Formula	Space group	System	Method	Remark	Result
rutile germanium dioxide	P42/mnm, tetragonal	germanium vacancy, 0 charge state, spin-1, near-Cs symmetry	DD-PBE0 on HSE06 geometries	a lower, rearranged state exists; the state is in doubt; the ground state is unsure	total spin-up minus spin-down population of the Ge atoms 0.02 electrons; total spin-up minus spin-down population of the O atoms 1.98 electrons
zinc-blende SiGe	F-43m	interstitial Si, an ordered alloy, charge +1, spin 1/2, about C1 symmetry	r²SCAN on HSE06 geometries	this charge is never the stable one; sensitive to the k-mesh	total spin-up minus spin-down population of the Ge atoms 0.35 electrons; total spin-up minus spin-down population of the Si atoms 0.65 electrons